Sc5SbTe5 (C2/m, #12) by r2SCAN meta-GGA -> ρ_ph(300 K) along the best-conducting direction (r2SCAN) 32.18 uOhm cm, maximum-to-minimum directional resistivity ratio from the r²SCAN functional 1.37, r2SCAN electron-phonon resistivity at 77 K in the Ziman approximation 5.40 uOhm cm, phonon-limited temperature coefficient of resistivity α (r2SCAN, 300 K) 0.363 % per K, Drude momentum relaxation time at T = 300 K calculated with r²SCAN 14.6 fs, intraband plasma energy at the r2SCAN level 3.06 eV